Calculated properties

| Crystal | Symmetry | System | Method | Result |
|---|---|---|---|---|
| Ba6Mg19In4 | C2/m | - | r2SCAN | atomic volume 29 Å³/atom |
| Mg2Ir2Ga | I4/mmm | - | r2SCAN | bulk modulus B 107 GPa |
| LiBa2Ag16 | R3m | - | r2SCAN | formation enthalpy -0.1 eV atom⁻¹ |
| Ac2MgSiN4 | P3121 | - | r2SCAN+rVV10 | formation enthalpy -1.5 eV atom⁻¹ |
| Ca2AcPI4 | P3m1 | - | r2SCAN | atomic volume 40 Å³/atom |
| Fe17V2O4(PO4)11 | P1 | - | r2SCAN+U | highest magnetic moment on any atom 3.50 Bohr magnetons; saturation magnetization 0.01 T; energy advantage of parallel spin alignment over the best alternative arrangement -13 meV per magnetic atom |
| Ta2MoSi | P42/n | - | r2SCAN | formation energy with respect to competing phases 107 meV atom⁻¹; Fermi-level density of states 0.45 per eV per atom |
| Hf6OsSb2 | P-62m | - | PBEsol | magnetic moment per atom 0.0 μB per atom |
| LiYMg7Zn15N16 | P3m1 | - | r2SCANh | calculated electronic band gap 1.6 eV |
| SrNb4C4 | I4/m | - | r2SCAN | density 6.49 g/cm³; E_coh 6.87 eV atom⁻¹; Fermi-level density of states 0.49 per eV per atom |
| Ag16UHfTa14O48 | R3 | - | r2SCANh | formation enthalpy -2.3 eV atom⁻¹ |
| NaBaBiWO6 | P21/m | - | r2SCAN | density 6.89 g/cm³; E_coh 5.31 eV atom⁻¹ |
| Ce4Si3 | I-43d | - | r2SCAN+rVV10 | atomic volume 26 Å³/atom |
| PaSc5C5 | Cm | interstitial He | r2SCAN | binding energy (BE) of one additional He atom -0.67 eV; partial atomic volume of a single added He atom 3.6 Å3; change in the cell's net magnetic moment due to a single helium interstitial 0.00 Bohr magnetons |
| Ti3ON | R3c | - | r2SCAN+rVV10 | bulk modulus B 233 GPa |
| TiSi2O6 | C2 | (001) facet | r2SCAN | ionization potential 8.5 eV |